Calculated properties

With DFT-HSE06, we obtain for an osmium interstitial defect in diamond cubic silicon (charge +1, spin 1/2, about D2d symmetry, nucleus: Si with 4 Si at 2.35 to 2.36 Å, 4.53 Å from the atom with the most spin, mean of 4 alike) (remark: sensitive to the k-mesh; the isotropic part lacks core polarization) an isotropic hyperfine interaction with the ²⁹Si nucleus of -23.2 MHz and a ²⁹Si anisotropic hyperfine parameter b (with A∥ = a + 2b) of -2.20 MHz.